DFT-r2SCAN run on Ni4AuS8 (F-43m) finished: electrons per atom (filled shells, Ni 3d) = 8.5, band centre from the Fermi level (filled shells, Ni 3d) = -3.27 eV, electrons per atom (filled shells, Au 5d) = 9.4, band centre from the Fermi level (filled shells, Au 5d) = -4.76 eV, electrons per atom (filled shells, S 3p) = 4.5, band centre from the Fermi level (filled shells, S 3p) = -4.19 eV
DFT-r2SCAN run on ScNi6Ge4 (P-6m2) finished: electrons per atom (filled shells, Ge 4p) = 3.1, band centre from the Fermi level (filled shells, Ge 4p) = -4.30 eV
r²SCAN+rVV10 run on C8H8Br2N4O2Re (C2/c, #15) finished: electrons per atom (filled shells, N 2p) = 3.6, band centre from the valence band top (filled shells, N 2p) = -6.53 eV, electrons per atom (filled shells, H 1s) = 0.6, band centre from the valence band top (filled shells, H 1s) = -7.96 eV, electrons per atom (filled shells, Br 4p) = 5.4, band centre from the valence band top (filled shells, Br 4p) = -2.61 eV
r²SCAN+rVV10 run on InSbSeS2 (P21/m, #11) finished: electrons per atom (filled shells, Se 4p) = 4.5, band centre from the valence band top (filled shells, Se 4p) = -1.79 eV, electrons per atom (filled shells, S 3p) = 4.6, band centre from the valence band top (filled shells, S 3p) = -2.82 eV
DFT-r2SCAN run on YVGe3 (P63/mmc) finished: electrons per atom (filled shells, Ge 4p) = 2.9, band centre from the Fermi level (filled shells, Ge 4p) = -3.39 eV
DFT-r2SCAN run on Ni2ZrY2 (Immm, #71) finished: electrons per atom (filled shells, Y 4d) = 2.1, band centre from the Fermi level (filled shells, Y 4d) = -1.75 eV, electrons per atom (filled shells, Zr 4d) = 3.3, band centre from the Fermi level (filled shells, Zr 4d) = -1.75 eV, electrons per atom (filled shells, Ni 3d) = 8.9, band centre from the Fermi level (filled shells, Ni 3d) = -2.19 eV
r²SCAN+rVV10 run on C40H18F10O8 (P-1, #2) finished: electrons per atom (filled shells, F 2p) = 5.0, band centre from the valence band top (filled shells, F 2p) = -7.06 eV
DFT-r2SCAN run on Ta2La3P2N4 (I4/mmm, #139) finished: electrons per atom (filled shells, La 5d) = 1.6, band centre from the Fermi level (filled shells, La 5d) = -3.58 eV, electrons per atom (filled shells, La 4f) = 0.2, band centre from the Fermi level (filled shells, La 4f) = -2.48 eV, electrons per atom (filled shells, Ta 5d) = 3.0, band centre from the Fermi level (filled shells, Ta 5d) = -4.14 eV
r²SCAN+rVV10 run on Ca2Cs3At2Br5 (I4/mmm, #139) finished: electrons per atom (filled shells, Cs 5p) = 6.0, band centre from the valence band top (filled shells, Cs 5p) = -7.19 eV, electrons per atom (filled shells, At 6p) = 5.7, band centre from the valence band top (filled shells, At 6p) = -0.41 eV, electrons per atom (filled shells, Br 4p) = 5.8, band centre from the valence band top (filled shells, Br 4p) = -1.91 eV
DFT-r2SCAN run on HfRhIn5 (P4/mmm) finished: electrons per atom (filled shells, Hf 5d) = 3.2, band centre from the Fermi level (filled shells, Hf 5d) = -2.47 eV, electrons per atom (filled shells, Rh 4d) = 8.5, band centre from the Fermi level (filled shells, Rh 4d) = -2.72 eV, electrons per atom (filled shells, In 5s) = 1.0, band centre from the Fermi level (filled shells, In 5s) = -6.33 eV
r²SCAN+rVV10 run on VBaTlSe4 (P21/m, #11) finished: electrons per atom (filled shells, Tl 6s) = 1.9, band centre from the valence band top (filled shells, Tl 6s) = -4.22 eV, electrons per atom (filled shells, Tl 6p) = 0.9, electrons per atom (filled shells, Ba 5p) = 6.0, band centre from the valence band top (filled shells, Ba 5p) = -12.52 eV, electrons per atom (filled shells, V 3d) = 3.8
DFT-r2SCAN run on ScZrFeIr (F-43m) finished: electrons per atom (filled shells, Ir 5d) = 8.0, band centre from the Fermi level (filled shells, Ir 5d) = -3.24 eV
r²SCAN+rVV10 run on C2H3AgN4 (C2/c, #15) finished: electrons per atom (filled shells, H 1s) = 0.6, band centre from the valence band top (filled shells, H 1s) = -4.98 eV
DFT-r2SCAN run on ZnI2O6 (P21, #4) finished: electrons per atom (filled shells, Zn 3d) = 9.9, band centre from the valence band top (filled shells, Zn 3d) = -3.89 eV, electrons per atom (filled shells, I 5p) = 2.2, band centre from the valence band top (filled shells, I 5p) = -5.05 eV, electrons per atom (filled shells, O 2p) = 5.0, band centre from the valence band top (filled shells, O 2p) = -2.43 eV
DFT-r2SCAN run on ZnPd5Se (P4/mmm, #123) finished: electrons per atom (filled shells, Pd 4d) = 9.3, band centre from the Fermi level (filled shells, Pd 4d) = -2.77 eV, electrons per atom (filled shells, Zn 3d) = 10, band centre from the Fermi level (filled shells, Zn 3d) = -6.87 eV, electrons per atom (filled shells, Se 4p) = 4.3, band centre from the Fermi level (filled shells, Se 4p) = -5.48 eV
r²SCAN+rVV10 run on Sr2BrCl3 (Amm2, #38) finished: electrons per atom (filled shells, Br 4p) = 5.8, band centre from the valence band top (filled shells, Br 4p) = -0.68 eV, electrons per atom (filled shells, Cl 3p) = 5.8, band centre from the valence band top (filled shells, Cl 3p) = -1.40 eV
r²SCAN+rVV10 run on Na4La3YTe8 (R-3m) finished: electrons per atom (filled shells, La 5d) = 1.8, electrons per atom (filled shells, La 4f) = 0.2, band centre from the valence band top (filled shells, La 4f) = -0.80 eV, electrons per atom (filled shells, Y 4d) = 1.8, electrons per atom (filled shells, Te 5s) = 1.7, band centre from the valence band top (filled shells, Te 5s) = -9.82 eV
DFT-r2SCAN run on Co3Cs2S4 (P63/mmc, #194) finished: electrons per atom (filled shells, Cs 5p) = 6.0, band centre from the valence band top (filled shells, Cs 5p) = -8.89 eV, electrons per atom (filled shells, Co 3d) = 7.7, band centre from the valence band top (filled shells, Co 3d) = -1.37 eV, electrons per atom (filled shells, S 3p) = 4.7, band centre from the valence band top (filled shells, S 3p) = -3.62 eV
DFT-r2SCAN run on SnInCu2 (Pmm2, #25) finished: electrons per atom (filled shells, Sn 5s) = 1.6, band centre from the Fermi level (filled shells, Sn 5s) = -7.44 eV, electrons per atom (filled shells, Sn 5p) = 2.8, band centre from the Fermi level (filled shells, Sn 5p) = -3.43 eV
DFT-r2SCAN run on GaY4Sb (C2/c, #15) finished: electrons per atom (filled shells, Y 4d) = 2.0, band centre from the Fermi level (filled shells, Y 4d) = -1.57 eV, electrons per atom (filled shells, Ga 4s) = 1.1, band centre from the Fermi level (filled shells, Ga 4s) = -6.29 eV, electrons per atom (filled shells, Ga 4p) = 2.5, band centre from the Fermi level (filled shells, Ga 4p) = -1.73 eV
r²SCAN+rVV10 run on KSeBr3 (P21/m, #11) finished: electrons per atom (filled shells, K 3p) = 6.0, band centre from the valence band top (filled shells, K 3p) = -12.54 eV, electrons per atom (filled shells, Se 4p) = 3.8, band centre from the valence band top (filled shells, Se 4p) = -2.90 eV, electrons per atom (filled shells, Br 4p) = 5.3, band centre from the valence band top (filled shells, Br 4p) = -2.01 eV
DFT-r2SCAN run on ZnNiCo2C (P4/mmm, #123) finished: electrons per atom (filled shells, Co 3d) = 7.8, band centre from the Fermi level (filled shells, Co 3d) = -2.34 eV, electrons per atom (filled shells, Ni 3d) = 8.8, band centre from the Fermi level (filled shells, Ni 3d) = -2.12 eV, electrons per atom (filled shells, Zn 3d) = 10, band centre from the Fermi level (filled shells, Zn 3d) = -7.14 eV
DFT-r2SCAN run on PtVNb14 (P4/mmm, #123) finished: electrons per atom (filled shells, Nb 4d) = 4.2, band centre from the Fermi level (filled shells, Nb 4d) = -1.76 eV, electrons per atom (filled shells, V 3d) = 3.8, band centre from the Fermi level (filled shells, V 3d) = -1.38 eV, electrons per atom (filled shells, Pt 5d) = 8.7, band centre from the Fermi level (filled shells, Pt 5d) = -4.19 eV
r²SCAN+U run on Co5ZnBa6Si6O24 (P1, #1) finished: electrons per atom (filled shells, Si 3p) = 0.9, band centre from the valence band top (filled shells, Si 3p) = -4.49 eV, electrons per atom (filled shells, O 2p) = 5.3, band centre from the valence band top (filled shells, O 2p) = -3.03 eV
DFT-r2SCAN run on YPt2In (P63/mmc) finished: electrons per atom (filled shells, Y 4d) = 2.0, band centre from the Fermi level (filled shells, Y 4d) = -2.86 eV, electrons per atom (filled shells, Pt 5d) = 9.0, band centre from the Fermi level (filled shells, Pt 5d) = -3.24 eV, electrons per atom (filled shells, In 5s) = 1.2, band centre from the Fermi level (filled shells, In 5s) = -6.29 eV
r²SCAN+U run on LiCuNiF6 (P42nm) finished: electrons per atom (filled shells, Cu 3d) = 8.7, band centre from the valence band top (filled shells, Cu 3d) = -5.12 eV, electrons per atom (filled shells, Ni 3d) = 8.1, band centre from the valence band top (filled shells, Ni 3d) = -1.42 eV, electrons per atom (filled shells, F 2p) = 5.7, band centre from the valence band top (filled shells, F 2p) = -2.69 eV
DFT-r2SCAN run on Bi2SnTi6 (P-62m, #189) finished: electrons per atom (filled shells, Ti 3d) = 3.0, band centre from the Fermi level (filled shells, Ti 3d) = -1.53 eV, electrons per atom (filled shells, Sn 5s) = 1.3, band centre from the Fermi level (filled shells, Sn 5s) = -8.64 eV, electrons per atom (filled shells, Sn 5p) = 3.2, band centre from the Fermi level (filled shells, Sn 5p) = -3.21 eV
DFT-r2SCAN run on Ga7PdY2 (P4mm, #99) finished: electrons per atom (filled shells, Y 4d) = 2.0, band centre from the Fermi level (filled shells, Y 4d) = -2.70 eV, electrons per atom (filled shells, Pd 4d) = 9.2, band centre from the Fermi level (filled shells, Pd 4d) = -3.96 eV, electrons per atom (filled shells, Ga 4s) = 1.0, band centre from the Fermi level (filled shells, Ga 4s) = -7.09 eV
r²SCAN+U run on PuYbSi2O7 (C2, #5) finished: electrons per atom (filled shells, Yb 5d) = 1.0, band centre from the valence band top (filled shells, Yb 5d) = -5.10 eV, electrons per atom (filled shells, Yb 4f) = 13.2, band centre from the valence band top (filled shells, Yb 4f) = -1.58 eV, electrons per atom (filled shells, Pu 6d) = 1.2, band centre from the valence band top (filled shells, Pu 6d) = -5.30 eV
DFT-r2SCAN run on Zn9Ti2La (R-3m, #166) finished: electrons per atom (filled shells, La 5d) = 3.3, band centre from the Fermi level (filled shells, La 5d) = -2.45 eV, electrons per atom (filled shells, La 4f) = 0.2, band centre from the Fermi level (filled shells, La 4f) = -1.52 eV, electrons per atom (filled shells, Ti 3d) = 3.1, band centre from the Fermi level (filled shells, Ti 3d) = -1.18 eV
r²SCAN+rVV10 run on Cs3LaY2Se6 (C2/m) finished: electrons per atom (filled shells, Se 4p) = 4.9, band centre from the valence band top (filled shells, Se 4p) = -1.29 eV
DFT-r2SCAN run on LaEu2Pt3Pb3 (Amm2) finished: electrons per atom (filled shells, Eu 4f) = 6.8, band centre from the Fermi level (filled shells, Eu 4f) = -0.32 eV, electrons per atom (filled shells, Pt 5d) = 9.0, band centre from the Fermi level (filled shells, Pt 5d) = -3.15 eV, electrons per atom (filled shells, Pb 6s) = 1.5, band centre from the Fermi level (filled shells, Pb 6s) = -8.89 eV